{"compound": "Zn2GaPN4", "space_group": "I-4", "system": "(100) surface, 11.1 Å film", "method": "r²SCAN", "VBM depth below vacuum [eV]": 6.3}